Compound  Case  Method  Remark  CBM depth below vacuum [eV]
Ge₂SeTe  two-dimensional (2D) nanosheet, uniaxial strain εyy = -2%, y in-plane and ⊥ shortest lattice vector  rev-vdW-DF2  -  3.92
Sb2Te3  sheet  PBE+D3(BJ)  -  4.14
MoSe₂  two-dimensional (2D) nanosheet, in-plane εxx = εyy = +1.5%  LDA  -  4.41
Ge₂SSe  two-dimensional (2D) nanosheet, in-plane εxx = εyy = +2%  PBE  doubtful: it relaxed to a cell whose proportions differ from the given one's by over 8%  3.64
WMoS₄  two-dimensional (2D) nanosheet, with the lattice vectors of WMoSe₄  LAK  -  4.68
Bi₂Te₃  two-dimensional (2D) nanosheet  r²SCAN  -  4.46
InSbSTe2  sheet  HSE03  doubtful  5.08
Al₂SeS  two-dimensional (2D) nanosheet, with the lattice vectors of Ga₂SeS  WC  doubtful  4.07